DFT results

rVV10 gives HfSn3S3Se5 (space group P3m1) (remark: without LO-TO splitting) an ω_max(Γ) of 300 cm-1.
HSE03+SOC gives LaTaSbO (space group P4/nmm) a N(E) within ~0.2 eV of EF of 0.531 states/eV per atom.
LAK gives Ta₂CSb (space group P6₃/mmc, hexagonal) a calculated Eg of 0.00 eV.
CAM-B3LYP gives hexagonal InGaO3 (space group P63/mmc) (+1.6% biaxial strain in the (11-20) plane) a calculated Eg of 6.17 eV. When unstrained InGaO3 (β-Ga2O3 type, C2/m) is measured, the band gap is 3.3 eV (approximate).
DFT-r2SCAN predicts that InGaBAlP₄ (space group Pm, monoclinic) (uniaxial [001] strain of -2.4%) (remark: without LO-TO splitting) has an ω_max(Γ) of 647 cm-1.
DFT-r2SCAN predicts that Li2YSbTe3Se (space group Pm) has a mean atomic volume of 27.8 Å³ per atom.
MACE-MPA-0 (machine-learned potential) predicts that AgCu2Al4 (space group I4/mmm) has a C44 of 46.90 GPa and a polycrystalline Poisson's ratio ν (Hill average) of 0.422.
DFT-PBEsol gives Mo₈NbTa (space group Cmmm, orthorhombic) (under biaxial strain of +1% in the (001) plane) an E_strained − E_unstrained of 3.554 meV/atom and an avg. in-plane stress (+ = tension) of 3.740 GPa.
DFT-r2SCAN gives Ba2CaO3 (space group C2/c) a mass density of 4.940 g/cm^3, an average nearest-neighbor distance of 2.321 Å, an a of 6.363 Å, a lattice constant b of 11.86 Å, a c-axis lattice parameter of 12.97 Å and a lattice angle β of the conventional cell of 94.79 deg.
PBE0 predicts that pyrite-type RuS₂ (space group Pa3̄, cubic) (under 3 GPa) has a calculated Eg^dir of 2.942 eV. Experiment gives RuS2 (Pa-3) at ambient pressure a smallest direct gap of 1.85 eV.
DFT-r2SCAN predicts that ZnTi₄ (space group I4/mmm, tetragonal) (under biaxial strain of +1.2% in the (100) plane) has a frequency of the lowest Γ-point optical mode (negative values denote imaginary frequencies) of 118.8 cm-1.
DFT-PBEsol predicts that Ti₂HgZnO₆ (space group R3, rhombohedral) has a static dielectric constant ε0 of 30.2.